Simulation summary

According to optPBE-vdW, La6Cu3Zn10In2Ga9 (space group P1) (intermediate pair configuration) (remark: doubtful: the average over energy may be far from the value at the Fermi level itself, and can even change the other way) has an electronic density of states near the Fermi level (within about 0.4 eV) of 0.403 states/eV per atom.

According to SG4, Br incorporated on the N sublattice in Ti2InN MAX phase (substituted fraction x = 1/8) has an electronic density of states near the Fermi level (within about 0.4 eV) of 0.586 states/eV per atom.

According to r2SCAN+rVV10, Pb incorporated on the In sublattice in intermetallic Zr3ZnIn2 (space group P4/mmm) (substituted fraction x = 1/18) has an electronic density of states near the Fermi level (within about 0.4 eV) of 0.701 states/eV per atom.

At the HSE06 hybrid DFT level, Sn4Bi2P (tin bismuth phosphide) (space group R-3m) shows an electronic density of states near the Fermi level (within about 0.4 eV) of 0.353 states/eV per atom.

According to DFT (PBEsol), intermetallic Ru2CoCu (space group P-6m2) has an electronic density of states near the Fermi level (within about 0.4 eV) of 1.117 states/eV per atom, a spin polarisation in the vicinity of the Fermi level of 11.66 % and a maximum local spin moment of 0.802 μB.

According to optB88-vdW, Ta incorporated on the Hf sublattice in intermetallic HfZrV4 (space group F-43m) (substituted fraction x = 1/4) has an electronic density of states near the Fermi level (within about 0.4 eV) of 1.820 states/eV per atom.

At the r2SCAN meta-GGA level, Nb2GaC (niobium gallium carbide) (space group R-3m) shows an electronic density of states near the Fermi level (within about 0.4 eV) of 0.456 states/eV per atom.

According to DFT (PBEsol), a neutral Au interstitial in intermetallic Zr4Au3In (space group P4/mmm) (supercell size: 32 atoms) has an electronic density of states near the Fermi level (within about 0.4 eV) of 0.885 states/eV per atom.

According to r2SCAN-L, YZrSb (yttrium zirconium antimonide) (space group I4/mmm) has an electronic density of states near the Fermi level (within about 0.4 eV) of 0.961 states/eV per atom.

According to HSE06 hybrid DFT, As incorporated on the Si sublattice in CaCo2SiGe (space group I4mm) (substituted fraction x = 1/5) has an electronic density of states near the Fermi level (within about 0.4 eV) of 0.244 states/eV per atom.

According to HSE12s, neutral Au on the Sb site (next to 2 Co) in Co3AuSb12 (cobalt gold antimonide) (space group R-3) (supercell size: 32 atoms) has an electronic density of states near the Fermi level (within about 0.4 eV) of 0.235 states/eV per atom.

At the HSE06 hybrid DFT level, Nb incorporated on the Ta sublattice in LiBa3Ta2O9 (lithium barium tantalum oxide) (space group P-3m1) (substituted fraction x = 1/6) shows an electronic density of states near the Fermi level (within about 0.4 eV) of 0.503 states/eV per atom.

According to r2SCAN meta-GGA, Y incorporated on the Ba sublattice in intermetallic BaPtGaSn2 (space group I4mm) (substituted fraction x = 1/5) has an electronic density of states near the Fermi level (within about 0.4 eV) of 0.307 states/eV per atom.

At the BEEF-vdW level, Sc incorporated on the Ti sublattice in corundum-type Ti2O3 (space group R-3c) (substituted fraction x = 1/16) shows an electronic density of states near the Fermi level (within about 0.4 eV) of 0.590 states/eV per atom.

At the DFT (PBEsol) level, W incorporated on the Ti sublattice in intermetallic TiNb2Ga4 (space group I4/mmm) (substituted fraction x = 1/4) shows an electronic density of states near the Fermi level (within about 0.4 eV) of 0.472 states/eV per atom.

At the DFT (PBEsol) level, Ba incorporated on the La sublattice in La2NiO4 (lanthanum nickel oxide) (space group Cmce) (25% Ba substitution) (remark: doubtful: the moment doesn't fit the electron count, so bands are partly filled on this k-mesh) shows an electronic density of states near the Fermi level (within about 0.4 eV) of 0.251 states/eV per atom, a spin polarisation in the vicinity of the Fermi level of -32.60 %, a total magnetization of the cell of 0.583 μB and a maximum local spin moment of 0.871 μB.

At the v2-sregTM level, Zr incorporated on the Hf sublattice (site 5 of 5) in Hf5Ti2C3N4 (space group R3m) (6.67% Zr substitution) shows an electronic density of states near the Fermi level (within about 0.4 eV) of 0.256 states/eV per atom.

At the r2SCAN+SOC level, ScZrRuIr (space group F-43m) shows an electronic density of states near the Fermi level (within about 0.4 eV) of 0.299 states/eV per atom.

According to r2SCAN meta-GGA, HfZr3O (hafnium zirconium oxide) (space group Pm-3m) has an electronic density of states near the Fermi level (within about 0.4 eV) of 0.754 states/eV per atom, a G_Hill of 74.50 GPa, a Hill-averaged Young's modulus of 188.9 GPa, a C11 of 208.9 GPa, a C12 of 98.75 GPa and a C44 of 91.21 GPa.

At the WC level, intermetallic Au4Cu2Zn3 (space group C2/m) shows an electronic density of states near the Fermi level (within about 0.4 eV) of 0.276 states/eV per atom.

According to WC, Lu2FeS4 (space group Fd-3m) has an electronic density of states near the Fermi level (within about 0.4 eV) of 0.477 states/eV per atom, a spin polarisation in the vicinity of the Fermi level of -97.91 % and a maximum local spin moment of 3.300 μB.

At the r2SCAN+SOC level, Ta incorporated on the Zr sublattice in ScZrP2 (scandium zirconium phosphide) (space group R-3m) (substituted fraction x = 1/7) shows an electronic density of states near the Fermi level (within about 0.4 eV) of 0.367 states/eV per atom.

According to DFT-LDA, YNi5B2 (yttrium nickel boride) (space group Immm) has an electronic density of states near the Fermi level (within about 0.4 eV) of 0.537 states/eV per atom.

At the r2SCAN+SOC level, Ta12AgIr14 (space group Fmm2) shows an electronic density of states near the Fermi level (within about 0.4 eV) of 0.635 states/eV per atom.

According to HSE06+D3(BJ), a neutral vacant Mo site (site 3 of 3) in TiMo3S6Se2 (space group Pm) (supercell size: 24 atoms) (remark: doubtful: the cell, or its vacuum, may be too small for this result) has an electronic density of states near the Fermi level (within about 0.4 eV) of 0.293 states/eV per atom.

According to DFT (PBEsol), neutral Mo on the Nb site in intermetallic TiNbMo6 (space group P4/mmm) (supercell size: 32 atoms) has an electronic density of states near the Fermi level (within about 0.4 eV) of 0.620 states/eV per atom.

At the r2SCAN+SOC level, Hf incorporated on the W sublattice (site 2 of 7) in intermetallic Ta4NbW11 (space group P-4m2) (4.55% Hf substitution) shows an electronic density of states near the Fermi level (within about 0.4 eV) of 0.529 states/eV per atom.

At the r2SCAN+rVV10 level, CsFeF3 (space group Pm-3m) (remark: doubtful: the run may have ended in a false, metastable or unconverged electronic or spin state) shows an electronic density of states near the Fermi level (within about 0.4 eV) of 0.223 states/eV per atom.

At the r2SCAN meta-GGA level, Ti5Si4 (titanium silicide) (space group P41212) shows an electronic density of states near the Fermi level (within about 0.4 eV) of 0.598 states/eV per atom.

At the r2SCAN+rVV10 level, neutral Nb on the Ta site (next to 8 Ta) in intermetallic Ta8Nb (space group I4/mmm) (supercell size: 27 atoms) shows an electronic density of states near the Fermi level (within about 0.4 eV) of 1.281 states/eV per atom.

According to mTASK, intermetallic Ca4RhAu3 (space group R-3m) has an electronic density of states near the Fermi level (within about 0.4 eV) of 0.433 states/eV per atom.

At the HISS level, intermetallic CaAu10Ag2 (space group P-1) (remark: doubtful) shows an electronic density of states near the Fermi level (within about 0.4 eV) of 0.205 states/eV per atom.